Computed values

Compound  Space group  Case  Functional  Result
hexagonal PdTiGe  P-62m, #189  -  PBEsol  density of states within about 0.2 eV of the Fermi energy 0.490 states/eV per atom
Y2Ru3Ni  R-3m  +3% biaxial strain in the (11-20) plane  RPBE  density of states within about 0.2 eV of the Fermi energy 0.806 states/eV per atom
tetragonal Bi4Au2YLu  P4mm, #99  -  PBEsol  density of states within about 0.2 eV of the Fermi energy 0.406 states/eV per atom
monoclinic PtNbS4  C2/m, #12  at a pressure of 1 GPa  PBE+D3(BJ)  longest center-to-vertex distance in the Nb coordination polyhedron 2.469 Å; change in cell volume -2.322 %
cubic Co4NbTi  F-43m, #216  +1.5% biaxial strain parallel to (001)  r2SCAN  net magnetic moment μ 0.91 μB per atom
MgAgAl2  P-6m2  at 6 GPa  PET-MAD-S 1.6 (machine-learned potential)  volume per atom 20.8 Å3/atom
monoclinic ordered In0.5Al0.5GaO3  Cm, #8  uniaxial strain ∥ [100]: +2.4%  r2SCAN  volume per atom 10.8 Å3/atom
rhombohedral Cu7Mo6  R-3m, #166  -  LDA  theoretical band gap 0.00 eV